Calculated properties

- orthorhombic MgAgN (space group Pnma): PET-OMAD-S (machine-learned potential) Hill-averaged shear modulus G<sub>H</sub> 47.56 GPa, polycrystalline Young's modulus (Hill) 125.8 GPa, ν (Hill average) 0.322, polycrystalline longitudinal elastic wave velocity v<sub>l</sub> 5.395 km s⁻¹, transverse elastic wave velocity in the polycrystal 2.762 km s⁻¹, Θ<sub>D</sub> (elastic) 392.0 K